First-principles data

Q: What does DFT-r2SCAN give for L12 PdAu3 [Pm-3m] (remark: doubtful: it includes the strain energy of another functional's geometry)?
A: The ΔE_mix vs. Fm-3m Pd and Fm-3m Au is -87.38 meV/atom.